[HISS] Ga dangling bond (backed by three N) with Si in place of the Ga near the interface of SiO2 on the polar faces of GaN, 0.6 Å into the GaN from interface 1, the Ga face, (0001), of GaN against SiO2 (remark: one site in one model; shallow levels aren't counted): q(EF = E_VBM), GaN = 2 e, most stable defect charge when the Fermi energy is at the bottom of the GaN conduction band = 0.00 e
[DD-PBE0 on HSE06 geometries] alpha-quartz silicon dioxide, C-on-O substitution next to the F interstitial, charge 0, spin 1/2, about C1 symmetry, nucleus: O with 2 Si at 1.61 to 1.62 Å, 2.79 Å from the atom with the most spin: isotropic hyperfine parameter a for ¹⁷O = -5.07 MHz, anisotropic part b of the ¹⁷O hyperfine interaction (A∥ = a_iso + 2b) = -2.80 MHz, ¹⁷O CQ = -5.43 MHz, local spin population from Voronoi analysis = 0.016 electrons
[LAK ΔSCF on r2SCAN geometries] amorphous InGaZnO4 of low density (4.75 g/cm³), In atom (neighbours O at 2.02, 2.05, 2.09, 2.19 and 2.28 Å; nearest metal Ga at 2.93 Å; 3.17 Å from the defect) at interstitial H (charge +1; as a hydroxyl; nearest metals Zn at 2.4 Å, In at 2.5 Å, Zn at 2.8 Å, Zn at 2.9 Å and Ga at 3.2 Å) (remark: not checked against measurements; a learned potential made the glass; includes a lasting rearrangement of the glass; without the cell's charged background, about 0.2 eV higher per unit of positive charge): In 3d BE shift vs. mean In BE of the defect-free film = 0.03 eV
[r2SCAN+rVV10] clean (110) facet of Mo, reaction Mo(CO)6 → Mo(CO)5* + CO* at a full inhibitor layer of HCOOH (bound by HCOOH → CHO2* + ½ H2; 7.2 per nm²), 1.54 nm² cell (remark: the inhibitors move aside, over an unknown barrier): transition-state Mo-C distance of the reacting pairs, shorter of the two = 2.34 Å, reacting Mo-C distance at the transition state (longer of two) = 2.94 Å
[B2GP-PLYP-D3(BJ)//ωB97X-D3(BJ)] the gas-phase dissociative electron attachment e⁻ + WCl5(NCO) → WCl5 + NCO⁻ (remark: not checked against measurements): minimum energy thermochemically required for the reaction at 0 K = -0.62 eV
[ωB97M-V/SMD//B3LYP-D4] third transition state in the aqueous oxidation of the Si-Si bond of SiF-Si across the dimer of a nine-atom cage cut from Si(100) and capped with H (a cluster model of silicon) by HO2⁻, 3 further explicit waters, etchant at 1 mol/L, multistep oxidation; at this point: Si-O forms, O-O breaks and 2 H transfers: Si–Si(leaving group) Wiberg bond index = 0.03, IAO charge on the central Si atom = 1.12 e, partial charge on the leaving silicon from intrinsic atomic orbital analysis = -0.34 e
[transition-state theory on rev-vdW-DF2//r2SCAN+rVV10] amorphous Al2O3 film surface with an areal OH density of 7.2/nm², reaction OH* + pyrrole → NC4H4* + H2O, 1.11 nm² cell, gas at 10 Pa (remark: this method missed its lab check on sticking probabilities; includes a surface proton's move; one patch of a glass that a learned potential made; other bonds change too; the slab has a lower form): Arrhenius activation energy for reaction from the adsorbed state (250 °C) = 0.97 eV, base-10 logarithm of the unimolecular rate constant from the adsorbed state in s⁻¹ at 250 °C = 2.2
[r²SCAN] diamond cubic silicon, substitutional Au impurity next to the O interstitial, charge 0, Cs symmetry, local vibrational mode: the highest of 2, an asymmetric Si-O-Si stretch: harmonic wavenumber ν̃ = 1082 cm⁻¹, harmonic frequency calculated in the 64-atom host supercell with one k-point = 1079 cm⁻¹, harmonic wavenumber after ¹⁶O → ¹⁸O isotopic substitution of the defect's oxygen = 1032 cm⁻¹
[r2SCAN + spin-orbit coupling] Nb3Ru5B2 (P4/mbm), r2SCAN structure: ρ₀λ product along a (constant mean free path approximation) = 89.4 ×10⁻¹⁶ Ω m², ρ₀λ product along c (constant mean free path approximation) = 13.9 ×10⁻¹⁶ Ω m², resistivity scaling figure of merit ρλ (constant-λ approximation, from orientation-averaged σ) = 31.9 ×10⁻¹⁶ Ω m²
[scalar-relativistic MP2] an isolated pair of neutral Li and Zr atoms, lowest electronic state found, classical scattering by the repulsive part of the potential, by centre-of-mass energy (remark: not checked against measurements): diffusion cross-section Q⁽¹⁾ at E = 100 eV = 2.04 Å², diffusion cross-section Q⁽¹⁾ at E = 300 eV = 1.03 Å², diffusion cross-section Q⁽¹⁾ at E = 1000 eV = 0.434 Å², diffusion cross-section Q⁽¹⁾ at E = 3000 eV = 0.160 Å²
[r2SCAN+rVV10//rev-vdW-DF2] *SiCl3N(C(CH3)(NCH3))(CH3) → *Me-amd + *SiCl3 on CoSi(100) (Co/Si-term.), Me-amd: N,N'-dimethylacetamidinate (remark: the same calculation in rev-vdW-DF2 missed its lab check; a lower, chelated state may have been missed; DFT didn't follow the whole path; the slab's lower magnetic state isn't used): activation energy (Ea) relative to the adsorbed reactant state = 0.24 eV
[r²SCAN] crystalline Si3Ge (P-4m2) with 1.9×10²⁰ cm⁻³ of In impurities at 1.56% Ge-site occupancy, ordered alloy, periodic array of neutral dopants, at the undoped r2SCAN lattice, no spin-orbit coupling (remark: not checked against measurements): depth of EF below the valence-band edge for rigid undoped-host bands with the same hole count = 0.124 eV, electronic density of states at EF from the undoped band structure, held rigid with the same number of valence band holes = 2.6e+21 per eV per cm³